formula  space group  case  method  remark  result
beta-HgS  F-43m  phosphorus incorporated on the sulfur sublattice  r2SCAN+rVV10 with HSE06 band edges  further charges may be stable  number of singly occupied orbitals in the +2 charge state 1; number of singly occupied orbitals in the +1 charge state 0.00; number of singly occupied orbitals in the -1 charge state 0.00
LiAsF6  R-3  magnesium incorporated on the lithium sublattice  r2SCAN with HSE06 band edges  further charges may be stable  number of singly occupied orbitals in the +1 charge state 0.00; number of singly occupied orbitals in the 0 charge state 1